{"compound": "O* on -4%-strained Ni/Ni/Cu(111)", "method": "the mean of r2SCAN and BEEF-vdW", "O adsorption energy at 1/4 ML [eV]": -2.35, "change in work function at 1/4 ML [eV]": 0.99, "energy of swapping the top two layers under oxygen [eV/atom]": 0.00}
{"compound": "oxygen on +2%-strained Tc_ML/Pd(111)", "method": "PET-MAD (a learned potential)", "O adsorption energy at 1/4 ML [eV]": -5.02, "O adsorption energy from 1/4 to 1/2 ML [eV]": -4.37, "O adsorption energy from 1/2 to 1 ML [eV]": -3.52, "upright O vibration at 1/4 ML [cm⁻¹]": 412}
{"compound": "O* on strained Co(0001) (ε = +2.4%)", "method": "the mean of r2SCAN and BEEF-vdW", "O adsorption energy at 1/4 ML [eV]": -2.70, "energy of swapping the top two layers under oxygen [eV/atom]": 0.00}
{"compound": "chemisorbed O on 1 ML of Mo on Pt-covered Pd(111)", "method": "RPA (GPAW, k points: 12)", "O adsorption energy at 1/4 ML [eV]": -4.14, "O adsorption energy from 1/4 to 1/2 ML [eV]": -4.33}
{"compound": "oxygen on +1%-strained W_ML/Ru(0001)", "method": "RPA (VASP, free layers: 2, layers: 4)", "O adsorption energy at 1/4 ML [eV]": -4.20}
{"compound": "oxygen on Au(111)", "method": "r2SCAN (VASP)", "O adsorption energy at 1/4 ML [eV]": -0.07, "change in work function at 1/4 ML [eV]": 0.46}
{"compound": "O* on +0.6%-strained Ir/Ir/Pd(111)", "method": "HSE06 (VASP, free layers: 2, k points: 12, layers: 4)", "O adsorption energy at 1/4 ML [eV]": -1.77, "change in work function at 1/4 ML [eV]": 0.28}
{"compound": "O* on strained Ta(110) (ε = -2%)", "method": "HSE06 (our DFT code, free layers: 2, k points: 12, layers: 4, vacuum ang: 20)", "O adsorption energy at 1/4 ML [eV]": -5.06, "change in work function at 1/4 ML [eV]": -0.52}